* Ta$_{2}$VW$_{3}$ (#123): r2SCAN reflectivity for light of wavelength 450 nm 52 %, reflectivity for light of wavelength 550 nm 52 %, reflectivity for light of wavelength 633 nm 54 %, reflectivity for light of wavelength 650 nm 56 %
* La2Zn4GaGe3 (P-4m2): r2SCAN reflectivity for light of wavelength 450 nm 57 %, reflectivity for light of wavelength 550 nm 56 %, reflectivity for light of wavelength 633 nm 56 %, reflectivity for light of wavelength 650 nm 57 %